DFT results

hydroxylated wurtzite ZnO(0001), with 5.6 bridging OH per nm², surface O atom (bonded to H and Zn; accepting 2 H bonds from O; 0.6 Å above the adsorbate-free surface's top heavy atom) beside intact adsorbed H2O, coverage 0.92 per nm² by r²SCAN on r²SCAN+rVV10 geometries (remark: the slab has an unscreened polarization field; a bond of the surface opens) -> Bader charge of O (ground state) -1.27 e, Bader charge of O (with the core hole, counting its charge) -0.81 e